Calculated properties

Au (Fm-3m), yttrium impurity atoms dissolved
functional: r2SCAN
remark: this method missed its lab check on differences between solutes
activation energy for vacancy-mediated diffusion at equilibrium, referenced to the most stable site: 0.95 eV

W (Pm-3n), sodium impurity atoms dissolved
functional: PBEsol on r2SCAN geometries
remark: the same calculation in r2SCAN missed its lab check on differences between solutes
activation energy for vacancy-mediated diffusion at equilibrium, referenced to the most stable site: 6.00 eV